When WSiC2 [Pmc21] is calculated with vdW-DF3-opt2, the ΔHf is 0.30 eV/atom.